Computed values

CuAgCdSiSe2Te2 (space group Aem2, #39) | B1WC | computed band gap: 1.06 eV
TiPdSi2 (space group P4/mmm, #123) | WC | computed band gap: 0.00 eV
ordered Ge1.5Si0.5C (space group Cm, #8), 2.5 GPa | r2SCAN-L | computed band gap: 0.00 eV
AsO2 (space group C2/c) | GW (G0W0@r2SCAN) | computed band gap: 3.88 eV